## Al2AuLi [No. 225]
DFT-r2SCAN results
spin polarisation of the current, negative for the minority spin: 0.00 %
lowest plasma frequency of any direction: 4.75 eV
highest plasma frequency of any direction: 4.75 eV
resistivity times mean free path: 20.6 10⁻¹⁶ Ω m²
resistivity times mean free path, along the best axis: 20.6 10⁻¹⁶ Ω m²
resistivity times mean free path, along the worst axis: 20.6 10⁻¹⁶ Ω m²

## AlHfTa6 [No. 200]
DFT-PBEsol results
bulk modulus: 181 GPa

## Ga2GeN4Zn [No. 121], temperature: 300
DFT-r2SCAN results
lattice thermal conductivity along c at 300 K by the Boltzmann equation in r2SCAN: 91.96 W/(m K)
rise in the lattice thermal conductivity in r2SCAN at 300 K with one isotope of each element: 10.7 %

## KAlSb4 [Pnma], (001) surface
r2SCAN+rVV10 results
surface energy: 0.6 J/m²

## BaSe7Tl4 [No. 127]
r2SCAN+rVV10 results
volume: 28 Å³ per atom

## Al2KO4Tl [No. 61], temperature: 300
Boltzmann equation in PET-MAD, on a structure that the potential relaxed and DFT didn't results
share of the lattice thermal conductivity that is tunnelling between modes at 300 K by the Boltzmann equation in a learned potential: 52.60 %
share of the heat-carrying phonons' scattering that is by four-phonon collisions at 300 K by the Boltzmann equation in a learned potential: 11.0 %
free path beyond which half of the heat is carried at 300 K by the Boltzmann equation in a learned potential: 1.4 nm
lattice thermal conductivity along a at 300 K by the Boltzmann equation in a learned potential: 1.38 W/(m K)
lattice thermal conductivity along b at 300 K by the Boltzmann equation in a learned potential: 1.82 W/(m K)
lattice thermal conductivity along c at 300 K by the Boltzmann equation in a learned potential: 1.67 W/(m K)

## Be4Se5Zn [No. 82], (120) facet
DFT-r2SCAN results
surface energy: 0.5 J/m²

## As2BeSi [No. 26], temperature: 300
DFT-r2SCAN results
lattice thermal conductivity in its best direction at 300 K by the Boltzmann equation in r2SCAN: 137.28 W/(m K)
mean lattice thermal conductivity with one isotope of each element at 300 K by the Boltzmann equation in r2SCAN: 111.75 W/(m K)
share of the heat-carrying phonons' scattering that is by four-phonon collisions at 300 K by the Boltzmann equation in r2SCAN: 14.1 %
free path beyond which half of the heat is carried at 300 K by the Boltzmann equation in r2SCAN: 277.3 nm
lattice thermal conductivity along a at 300 K by the Boltzmann equation in r2SCAN: 137.28 W/(m K)
lattice thermal conductivity along b at 300 K by the Boltzmann equation in r2SCAN: 94.96 W/(m K)